Calculated properties

crystal & space group & case & method & remark & ΔE$_{sub}$ [eV] \\
\hline
RbAuZnS$_{2}$ & C2/m & Br$_{\mathrm{S}}$ defect, 1 in 12 & DFT-LDA & doubtful: it includes the strain energy of another functional's geometry & 1.22 \\
ordered In$_{0.2}$Ga$_{0.8}$As$_{0.4}$Sb$_{0.6}$ & I$\bar{4}$m2 & Te$_{\mathrm{Sb}}$ defect (next to 4 Ga), 1 in 15 & PET-OMat-S (machine-learned potential) & - & -0.24 \\
Au$_{3}$Ag$_{3}$Al$_{2}$ & P$\bar{6}$2m & Cu$_{\mathrm{Au}}$ defect, 1 in 9 & r2SCAN-L & doubtful: it includes the strain energy of another functional's geometry & 0.36 \\
In$_{2}$MnTeO$_{8}$ & Cmmm & Pb$_{\mathrm{In}}$ defect, 1 in 4 & r2SCAN+rVV10 & - & 2.19 \\
rhombohedral Bi & R-3m & Be substituting for Bi, 1 in 32 & r2SCAN meta-GGA & doubtful & 1.73 \\
HfPd$_{9}$Sn$_{2}$ & P4/mmm & Al$_{\mathrm{Sn}}$ defect, 1 in 4 & DFT (PBEsol) & - & -0.40 \\
CsAcS$_{2}$ & R$\bar{3}$m & P$_{\mathrm{S}}$ defect, 1 in 14 & DFT (PBEsol) & - & 3.42 \\
PdTe2 & P-3m1 & Cl substituting for Te, 1 in 36 & PET-OMat-S (machine-learned potential) & - & -0.30 \\
ScAsS$_{3}$ & Pnma & Sn$_{\mathrm{As}}$ defect, 1 in 8 & HSE06+D3(BJ) & doubtful: it includes the strain energy of another functional's geometry & -0.45 \\
Ca$_{3}$NSb & P6$_{3}$/mmc & As$_{\mathrm{Sb}}$ defect, 1 in 6 & r2SCAN meta-GGA & - & 0.27 \\
Cu2ZnSiS2Te2 & C2 & Br substituting for S, 1 in 8 & DFT (PBEsol) & - & 1.38 \\
2H-ScCuO$_{2}$ & P6$_{3}$/mmc & Na$_{\mathrm{Cu}}$ defect, 1 in 8 & MACE-MPA-0 (machine-learned potential) & - & -1.24 \\
4H-SnS2 & P63mc & Te substituting for Sn, 1 in 18 & HSE06+D3(BJ) & - & 2.05 \\
Zr$_{2}$TiS$_{6}$ & P$\bar{3}$m1 & P$_{\mathrm{S}}$ defect (site 2 of 3), 1 in 24 & HSE06+D3(BJ) & doubtful: it includes the strain energy of another functional's geometry & 3.19 \\
NbMnPt$_{14}$ & P4/mmm & Al$_{\mathrm{Pt}}$ defect (site 1 of 5), 1 in 28 & r2SCAN meta-GGA & doubtful: it includes the strain energy of another functional's geometry & -2.90 \\
Zr$_{4}$NiZn$_{3}$ & P4/mmm & Cd$_{\mathrm{Zn}}$ defect (site 2 of 2), 1 in 12 & r2SCAN meta-GGA & - & 0.65 \\
Sn$_{3}$GeSi$_{10}$ & Cm & Ga$_{\mathrm{Si}}$ defect (site 9 of 10), 1 in 50 & DFT (PBEsol) & - & -0.11 \\
MgAu$_{4}$Zn$_{2}$Al & R$\bar{3}$m & Si$_{\mathrm{Al}}$ defect, 1 in 4 & MACE-MPA-0 (machine-learned potential) & - & 1.30 \\
ScRuGa$_{5}$ & P4/mmm & Hf$_{\mathrm{Sc}}$ defect, 1 in 4 & PET-OMat-S (machine-learned potential) & - & 0.53 \\
PuOsB$_{2}$ & Pnma & W$_{\mathrm{Pu}}$ defect, 1 in 8 & rVV10 & doubtful: it includes the strain energy of another functional's geometry & 2.15 \\
CaPt$_{7}$Sb$_{2}$P$_{2}$ & I4/mmm & Pb$_{\mathrm{Sb}}$ defect, 1 in 4 & r2SCAN meta-GGA & - & 0.27 \\
RuRhCo & P3m1 & Pd$_{\mathrm{Rh}}$ defect, 1 in 9 & PET-OMat-S (machine-learned potential) & - & 0.25 \\
orthorhombic tin(II) sulfide & Pnma & Cd$_{\mathrm{Sn}}$ defect, 1 in 16 & r2SCAN meta-GGA & - & 0.11 \\
UAuSb$_{2}$ & P4/nmm & In$_{\mathrm{Sb}}$ defect (8-fold site), 1 in 16 & DFT (PBEsol) & - & 0.61 \\